First-principles data

r2SCAN meta-GGA predicts that GaZnFe2 (#123) has a states at the Fermi level per eV per atom of its element (Fe 3d) of 0.72, a states at the Fermi level per eV per atom of its element (Zn 3d) of 0.017, a states at the Fermi level per eV per atom of its element (Ga 4s) of 0.037 and a states at the Fermi level per eV per atom of its element (Ga 4p) of 0.32. r2SCAN+rVV10 gives C16H10Br2F4N2 (P-1) an electrons per atom (filled shells, C 2p) of 2.6, a band centre from the valence band top (filled shells, C 2p) of -5.67 eV, an electrons per atom (filled shells, H 1s) of 0.7, a band centre from the valence band top (filled shells, H 1s) of -6.63 eV, an electrons per atom (filled shells, N 2p) of 2.8 and a band centre from the valence band top (filled shells, N 2p) of -6.77 eV. r2SCAN+U+rVV10 gives CuNaKBr4 (#11) an energy above hull of 58 meV/atom and a density of 3.71 g/cm³. r2SCAN meta-GGA predicts that Al3Ca5 (#140) has a magnetisation of 0.006 T and a spin polarisation at Fermi level of 10 %.